* Al3AsSb2 (space group P3m1): PBEsol (remark: without LO-TO splitting) highest-frequency Γ mode without LO–TO splitting 357 1/cm
* Ge3Si (space group P3m1), -0.75% biaxial strain parallel to (0001): PET-OMat-S (machine-learned potential) (remark: without LO-TO splitting) highest-frequency Γ mode without LO–TO splitting 387 1/cm
* alpha-Mg3Sb2, [0001] axis strained uniaxially by +1.6%: PBEsol (remark: without LO-TO splitting) highest-frequency Γ mode without LO–TO splitting 243 1/cm
* Zn2CdTe3 (space group Cmc2_1): MACE-MPA-0 (machine-learned potential) (remark: without LO-TO splitting) highest-frequency Γ mode without LO–TO splitting 166 1/cm
* YScAl2O6 (space group P21/c): SevenNet-0+D3(BJ) (machine-learned potential) (remark: without LO-TO splitting) highest-frequency Γ mode without LO–TO splitting 820 1/cm
* B4P2AsSb (space group Pmm2): LDA (remark: without LO-TO splitting) highest-frequency Γ mode without LO–TO splitting 747 1/cm
* SnGeTe2, freestanding sheet, isotropic in-plane strain of +1%: PBEsol (remark: without LO-TO splitting) highest-frequency Γ mode without LO–TO splitting 186 1/cm
* HfSeTe, freestanding sheet, isotropic in-plane strain of +1.2%: PET-OMat-S (machine-learned potential) (remark: without LO-TO splitting) highest-frequency Γ mode without LO–TO splitting 194 1/cm